| crystal | space group | functional | remark | ΔE_f [eV/atom] |
|---|---|---|---|---|
| Mg₂ZrGeO₆ | R3 | LDA | doubtful: it includes the strain energy of another functional's geometry | -2.93 |